DFT-LDA predicts that Ti$_{3}$TaSi$_{8}$ [No. 8] has a density of states within about 0.4 eV of the Fermi level of 0.358 states/eV per atom. DFT (PBEsol) gives Ga$_{5}$AlN$_{5}$Sb [No. 156] a density of 5.764 g/cm³, a mean distance to the nearest neighbour of 1.998 Å, a lattice constant a of 3.159 Å, a lattice constant c of 18.91 Å and a mean distance from the N site to its 4 nearest neighbours of 1.938 Å. DFT (PBE) gives In$_{2}$TlAlSb$_{4}$ [No. 115] an energy of formation of -0.06 eV per atom. DFT (PBE) gives In$_{2}$AlAs$_{2}$Sb [No. 156] (-2.4% (0001) biaxial strain) a lowest optical phonon at the zone centre (negative if imaginary) of 25.43 cm⁻¹.